Simulation summary

AgCdAlTe3 (Cm, no. 8); r2SCAN+rVV10; calculated band gap: 0.91 eV
La2BiO2 (I4/mmm, no. 139); DFT (PBEsol); calculated band gap: 0.00 eV
Nd4Cd3 (R-3, no. 148); DFT (r2SCAN) (remark: 4f levels left out); calculated band gap: 0.00 eV
Zr2BBr2 (R-3m); r2SCAN+rVV10; calculated band gap: 0.00 eV
Zn2(AsO4)(OH) (Pnnm, no. 58); r2SCANh; calculated band gap: 3.85 eV
MgZrPt4 (F-43m, no. 216); DFT (r2SCAN); calculated band gap: 0.00 eV
InAl2P3 (Cc); hybrid DFT (HSE06); calculated band gap: 2.30 eV
HgCd4S5 (I-4); hybrid DFT (HSE06); calculated band gap: 1.73 eV
Pb4SiS6 (Cc); r2SCAN+rVV10; calculated band gap: 1.93 eV
AgMgGaTe3 (Cm, no. 8); hybrid DFT (HSE06); calculated band gap: 1.01 eV
CuHg2GaS4 (I-42m, no. 121); hybrid DFT (HSE06); calculated band gap: 1.06 eV
Na2MoO4 (Fd-3m); hybrid DFT (HSE06); calculated band gap: 6.14 eV [experiment: optical gap 4.57 eV (absorption edge from [F(R)hv]^2 plot, UV-Vis diffuse reflectance)]
Zn2SiO5 (Imm2, no. 44); hybrid DFT (HSE06); calculated band gap: 4.40 eV
NiV2O6 (P-1); hybrid DFT (HSE06); calculated band gap: 3.16 eV
Nd2O2(CO3) (Cmcm, no. 63); hybrid DFT (HSE06) (remark: 4f levels left out); calculated band gap: 5.53 eV
TaSBr (F-43m, no. 216); hybrid DFT (HSE06); calculated band gap: 0.81 eV
Sc2CuS (Cmcm, no. 63); hybrid DFT (HSE06); calculated band gap: 0.00 eV
BiGaO3 (Pcca, no. 54); HSE06+D3; calculated band gap: 3.13 eV
Li2InAlTe4 (I-4, no. 82); DFT (r2SCAN); calculated band gap: 2.15 eV
La2O2Te (I4/mmm); hybrid DFT (HSE06); calculated band gap: 2.78 eV
Al2SiTe (I-42d, no. 122); TASK; calculated band gap: 1.79 eV
2H-CuScO2; hybrid DFT (HSE06); calculated band gap: 3.67 eV [experiment: CuScO2 (phase not stated): optical gap 3.3 eV]
CaPbTi2O6 (Amm2, no. 38); G0W0 with spin-orbit coupling; calculated band gap: 4.28 eV
PbBi2O5 (Pnma); hybrid DFT (HSE06); calculated band gap: 1.97 eV
K2SbAs (P2_1/c, no. 14); hybrid DFT (HSE06); calculated band gap: 1.24 eV
Al6C3N2 (R-3m, no. 166); hybrid DFT (HSE06); calculated band gap: 0.44 eV
TlHoTe2 (R-3m); DFT (r2SCAN) (remark: 4f levels left out); calculated band gap: 0.92 eV
CaSi2O5 (Pbam, no. 55); DFT (r2SCAN); calculated band gap: 6.16 eV
Mg6MnS8 (Fm-3m); DFT (r2SCAN); calculated band gap: 0.99 eV
Gd2ZrO5 (P2_1/c, no. 14); hybrid DFT (HSE06); calculated band gap: 5.53 eV
langbeinite-type K2Mg2Be3F12; DD-RSH-CAM; calculated band gap: 14.48 eV
CdAsP (I2_12_12_1, no. 24); TASK; calculated band gap: 1.19 eV